Simulation summary

## Hf1 N2 Si1 Ti4 in No. 187
HSE12s results
volume: 13.3 Å³/atom

## Cd4MgHgSe4Te2 in Pmm2, at 1.5 GPa
r2SCAN0+SOC results
volume: 29.3 Å³/atom

## In2 Pd4 Zr3 in No. 164, at a pressure of 9 GPa
DFT-PBEsol results
volume: 16.9 Å³/atom

## Mg1 Mn1 Se2 in No. 115
WC results
volume: 25.3 Å³/atom